Computed values

When the band of the O-H stretch of hydrogen-bonded OH bonded to Si (the 3rd highest in wavenumber of 3 such; one mode per cell) at the reacting site after the step O-H* + SiMe3(NEt2) → O-SiMe2(NEt2)* + CH4 on amorphous SiO2 with 4.1 OH per nm² (1.5 nm² cell) is calculated with GGA-PBEsol (remark: such values missed their lab check in r2SCAN+rVV10; one small patch, and a learned potential made the glass; the product may have lower forms), the harmonic wavenumber is 2070 cm-1.